A Be atom occupying an Al lattice site (BeAl) in CsAlTe2 [C2/c, monoclinic] was studied in derived from HSE06, and from the study of a defect (r2SCAN+rVV10, against HSE06's band edges, with one trapped carrier's self-interaction removed), where its distance of the dopant's acceptor level from the nearer band edge equals 0.88 eV.

VW11Pb [I4/mmm, tetragonal] was studied in DFT (r2SCAN), where its mean surface energy of the equilibrium shape equals 0.58 J/m², its share of the equilibrium shape on its main form of face equals 87 %, its flatness of the equilibrium shape equals 12.77, its elongation of the equilibrium shape equals 1 and its sphericity of the equilibrium shape equals 0.39.

Within DFT (PBEsol), the (001) face of α-zirconium monosilicide is found to have a work function of 3.61 eV.

Within hybrid DFT (HSE06), lithium bichromate [P-3, trigonal] is found to have a calculated least direct gap of 3.41 eV.

Within DFT (r2SCAN), the (001) face of sodium yttrium orthosilicate [Pnma, orthorhombic] (remark: may be polar) is found to have a surface energy of 1.38 J/m².

Within DFT (r2SCAN), the (001) surface of SnIrI5 [P21] is found to have an ionization potential of 6.28 eV.

Within DFT (r2SCAN), Mg2Ni3Pt [P63/mmc, hexagonal] is found to have a mean energy of a set of vacancies of 1.49 eV.

ZnIn2SnN4 [I-42m] was studied in the study of doping limits (r2SCAN+rVV10, against HSE06's band edges), where its p-type doping limit above the valence-band top equals 1.38 eV and its n-type doping limit below the conduction-band bottom equals -1.15 eV.

Within r2SCAN+rVV10, ordered CuAlTe1.5Se0.5 [C2, monoclinic] is found to have a calculated least direct gap of 1.40 eV.

The (100) surface of MgPtAu4Sc2O8 [C2/m] was studied in DFT (r2SCAN) (remark: may be polar), where its surface energy equals 0.94 J/m².

Within DFT (r2SCAN), RbSc2Hf4B10O2 [P-6m2, hexagonal] is found to have a shear modulus of 150 GPa and a Young's modulus of 359 GPa.

Interstitial He (He_i) in Y6Hf7P14 [R-3, rhombohedral] was studied in DFT (r2SCAN) (remark: in a cell of 27 atoms), where its binding energy of one added He atom equals -0.36 eV and its volume that one added He atom takes up equals 2.5 Å³.

When MgWO4 (wolframite, P2/c) is measured, the band gap is 4.06 eV (direct, optical absorption). Within DFT (PBEsol), magnesium tungsten oxide [C2, monoclinic] is found to have a calculated band gap of 1.82 eV.

Ba3Pt2TiO9 [P63/mmc] was studied in hybrid DFT (HSE06), where its calculated band gap equals 3.20 eV.

Within DFT (LDA), Rh3Sn4Sb3O20 [Cmm2, orthorhombic] is found to have a density of 7.23 g/cm³.

SrCaBe(SO4)F4 [I-4m2, tetragonal] was studied in r2SCAN+rVV10, where its volume equals 12.9 Å³ per atom.